rutile SnO2 (space group P42/mnm), Al on Sn's site next to Sb on Sn's site, charge +1, spin 1/2, about C1 symmetry, nucleus: Sn with 6 O at 2.06 to 2.10 Å, 4.85 Å from the atom with the most spin
functional: HSE
remark: the isotropic part lacks core polarization
isotropic component of the tin-119 hyperfine tensor: 14.1 MHz
anisotropic ¹¹⁹Sn hyperfine coupling constant b (A∥ = a + 2b): -0.72 MHz

monoclinic hafnium oxide, pair made of the oxygen self-interstitial and hafnium-site tin, charge +1, spin 1/2, about C1 symmetry, nucleus: Sn with 7 O at 2.03 to 2.40 Å, part of the defect, 2.84 Å from the atom with the most spin
functional: HSE
remark: the isotropic part lacks core polarization
isotropic component of the tin-119 hyperfine tensor: -6.55 MHz
anisotropic ¹¹⁹Sn hyperfine coupling constant b (A∥ = a + 2b): -5.95 MHz

α-quartz silica, pair made of copper in an interstitial position and silicon-site tin, charge 0, spin 1/2, about C1 symmetry, nucleus: Sn with 4 O at 1.96 to 2.11 Å, part of the defect and with the most spin
functional: r2SCAN on HSE06 geometries
remark: this charge is never the stable one; the isotropic part lacks core polarization
isotropic component of the tin-119 hyperfine tensor: -15831 MHz
anisotropic ¹¹⁹Sn hyperfine coupling constant b (A∥ = a + 2b): -197 MHz